crystal & symmetry & system & method & result \\
\hline
Ga₂Sc₃N₅ & #160 & - & HSE06 & computed lowest direct band-gap energy E_dir 3.342 eV \\
Ge₂SeTe & #160 & -1.5% uniaxial strain along [1-100] & r2SCAN+rVV10 & V/N 26.7 Å³ per atom \\
Pt₂AuAl & #123 & - & EAM (force field) & bulk modulus B0 207 GPa \\
Mg3Cd2O5 & I4/mmm & on the lattice of Mg3Zn2O5 & LDA & computed Eg 1.17 eV \\
Dion–Jacobson phase CsSr₂Nb₃O₁₀ & - & - & LDA & computed lowest direct band-gap energy E_dir 1.812 eV \\
Hf₂Ta₂CN₃ & #65 & - & PBEsol & θD from the mean sound velocity 509.6 K \\
HgZn₃STe₃ & #38 & - & r2SCAN & lowest optical phonon frequency at Γ (imaginary shown as negative) 24.32 cm-1 \\
LaCoC₂ & #38 & - & PBEsol & DOS near EF (about ±0.2 eV) 0.401 states/eV per atom; mean Fermi speed 2.028 10⁵ m/s; directionally averaged bare plasma frequency 1.841 eV; orientation-averaged ρλ product 33.29 10⁻¹⁶ Ω m² \\
K₂HgSiSe₄ & #121 & -2.4% uniaxial strain along [001] & r2SCAN & ⟨ε⊥⟩ 0.460 % \\
Ga₂Al₂N₃P & #156 & - & vdW-DF2 & V/N 13.8 Å³ per atom \\
CrB-type YGe & #63 & -3.6% uniaxial strain along [100], other dimensions held & HSE06 & lowest optical phonon frequency at Γ (imaginary shown as negative) 116.0 cm-1 \\
HgZnCdSe₃ & #9 & -1% uniaxial strain along [010] & PBEsol & strain-induced change in total energy 0.437 meV atom⁻¹; σ_uniaxial (tensile > 0) -0.534 GPa \\